Simulation summary

With HSE06, we obtain for a silicon antisite on the carbon site neighboring a vanadium-for-silicon substitution in 4H-silicon carbide (4H polytype, charge 0, spin 1/2, on the quasi-cubic site of C and the quasi-cubic site of Si, about C1 symmetry, nucleus: Si with 3 C at 1.88 to 1.89 Å and 1 Si at 2.19 Å, 3.77 Å from the atom with the most spin) (remark: the isotropic part lacks core polarization) an eigenvalue of A(²⁹Si) closest to zero of -14.1 MHz, a ²⁹Si hyperfine parameter A_2 (principal values ordered by magnitude) of -14.3 MHz and a ²⁹Si HF tensor principal value A_ii (largest in magnitude) of -18.7 MHz.
With HSE06, we obtain for the Se_Si–Sn_Si complex in silicon (Si) (charge +1, spin 1/2, about C3v symmetry, nucleus: Si with 3 Si at 2.34 Å and 1 Se at 2.51 Å, with the most spin, mean of 3 alike) (remark: probably depends on the cell's size; the isotropic part lacks core polarization) an eigenvalue of A(²⁹Si) closest to zero of -11.6 MHz, a ²⁹Si hyperfine parameter A_2 (principal values ordered by magnitude) of -11.8 MHz and a ²⁹Si HF tensor principal value A_ii (largest in magnitude) of -52.9 MHz.